According to r²SCAN+rVV10, a 180° domain wall on the (010) plane of Pca2_1 HfO2 (with the tetragonal pattern reversed and the polar layers in register, which is locally Pbca, strained across the polar axis by +3% along a and 0% along b) (remark: not checked against measurements) has a DW energy of 5.2 mJ/m², a domain-wall migration barrier for a one-step move of the whole wall, oxygen crossing the cation plane of 235.5 mJ/m², a polarization step across the DW, with oxygen crossing the cation plane of 142.9 μC/cm² and an expansion normal to the domain wall of -5 pm.
According to r²SCAN+rVV10, a 180° domain wall on the (010) plane of Pca2_1 ZrO2 (with the tetragonal pattern kept and the polar layers shifted by half a cell) (remark: not checked against measurements) has a DW energy of 277.3 mJ/m², a barrier for rigid one-step wall motion, O staying in its cation tetrahedron of 48.1 mJ/m², an electric field at which the rigid-wall migration barrier vanishes at 0 K, with oxygen staying inside its cation tetrahedron of 2.9 MV/cm, a ΔP across the wall (O staying in its cation tetrahedron) of 107.4 μC/cm² and an expansion normal to the domain wall of 8 pm.